Calculated properties

DD-r²SCAN gives Cl on the C site paired with Ga on the Si site in 4H-SiC (ground-state configuration in each charge state) (remark: not checked against measurements) a lowest principal value of the defect elastic dipole, q = +1, Fermi energy at the valence-band maximum (expansion positive) of 14.5 eV, a P2 (principal elastic dipole components ordered P1 ≤ P2 ≤ P3, positive = expansive), q = +1, EF = E_VBM of 23.5 eV and a maximum eigenvalue of the elastic dipole tensor Pij for q = +1 and EF = E_VBM (positive = expansive) of 26.2 eV.
DD-r²SCAN gives S on the O site paired with a vacant O site in monoclinic HfO₂ (space group P2₁/c) (ground-state configuration in each charge state) (remark: not checked against measurements) a lowest principal value of the defect elastic dipole, q = +2, Fermi energy at the valence-band maximum (expansion positive) of 6.1 eV, a P2 (principal elastic dipole components ordered P1 ≤ P2 ≤ P3, positive = expansive), q = +2, EF = E_VBM of 12.6 eV and a maximum eigenvalue of the elastic dipole tensor Pij for q = +2 and EF = E_VBM (positive = expansive) of 17.1 eV.